Computed values

crystal	symmetry	case	method	remark	result
orthorhombic iron distannide	Fmmm	Y dopant on a Sn site ($\mathrm{Y_{Sn}}$) (site 1 of 2), 1 in 24	r2SCAN meta-GGA	-	average DOS within approximately ±0.4 eV of the Fermi level 0.459 states/eV per atom; near-E$_{F}$ spin polarization 0.00 %; total spin magnetic moment of the cell 0.754 μ_B; maximum atom-resolved spin moment 2.599 μ_B
CaLa2Zn	Immm	-	HSE06 hybrid DFT	-	average DOS within approximately ±0.4 eV of the Fermi level 0.764 states/eV per atom
HfZr3Bi4	Pmmn	neutral Zr-on-Hf antisite, 32-atom cell	GGA-PBEsol	-	average DOS within approximately ±0.4 eV of the Fermi level 0.602 states/eV per atom
orthorhombic MoTiSi	Pnma	Pt dopant on a Mo site ($\mathrm{Pt_{Mo}}$), 1 in 8	r2SCAN meta-GGA	-	average DOS within approximately ±0.4 eV of the Fermi level 0.552 states/eV per atom
rhombohedral Bi$_{2}$Se$_{2}$Te	R3m	ultrathin sheet, 1 layer	HSE06+D3	doubtful	VBM depth below vacuum 5.80 eV
monoclinic ordered Mg$_{0.375}$Cd$_{0.125}$Zn$_{0.5}$O	C2	Al dopant on a Zn site ($\mathrm{Al_{Zn}}$) (site 2 of 3), 25% Al	LDA (VWN)	-	calculated largest energy gap near the Fermi level 1.466 eV; calculated ε(lowest unoccupied) − ε(highest occupied) 0.000 eV
tetragonal VTi$_{2}$HfN$_{4}$	P4mm	neutral vanadium on the Hf site, 32-atom cell, from the pure elements	GGA-PBEsol	doubtful: the cells may be in different spin or electronic states, so their differences needn't come from the stated change	formation energy 1.29 eV
hexagonal ZrSc$_{2}$O (10$\bar{1}$0)	P6$_{3}$/mmc	13.6 Å film	SevenNet-l3i5 (machine-learned potential)	-	surface formation energy 0.51 J m-2
monoclinic CdSnPbSe$_{3}$	C2	-	HSEsol	-	calculated band-gap energy 0.26 eV
tetragonal Al$_{4}$Ir$_{2}$Fe	P4/mmm	-	r2SCAN meta-GGA	-	E$_{form}$ -0.67 eV atom⁻¹
monoclinic Ni$_{6}$Sc$_{2}$Si (100)	C2/m	8.3 Å film	HSE06 hybrid DFT	-	E$_{vac}$ − E$_{F}$ 3.83 eV
hexagonal Al$_{3}$RhSc$_{3}$Si$_{2}$	P$\bar{6}$2m	Zn dopant on an Al site ($\mathrm{Zn_{Al}}$), 1 in 9	r²SCAN+SOC	doubtful: it includes the strain energy of another functional's geometry	ΔE$_{sub}$ 0.28 eV
trigonal Bi$_{2}$La$_{3}$Te (11$\bar{2}$0)	P$\bar{3}$m1	6.9 Å film	MACE-MPA-0 (machine-learned potential)	-	surface formation energy 0.75 J m-2
orthorhombic chrome carbide	Cmcm	W dopant on a Cr site ($\mathrm{W_{Cr}}$) (site 1 of 2), 1 in 18	HSE06 hybrid DFT	-	average DOS within approximately ±0.4 eV of the Fermi level 0.470 states/eV per atom
Co3TlInO8	Cm	-	GGA-PBEsol	-	average DOS within approximately ±0.4 eV of the Fermi level 0.654 states/eV per atom; near-E$_{F}$ spin polarization -28.43 %; shear modulus (VRH average) 63.12 GPa; Young's modulus E in the Hill approximation 169.0 GPa; highest Γ-point phonon frequency of the simulation cell 650.4 cm-1; maximum atom-resolved spin moment 0.336 μ_B
monoclinic ordered Mo$_{0.5}$W$_{0.5}$Ni$_{2}$Si$_{3}$	Pm	-	LAK	-	average DOS within approximately ±0.4 eV of the Fermi level 0.234 states/eV per atom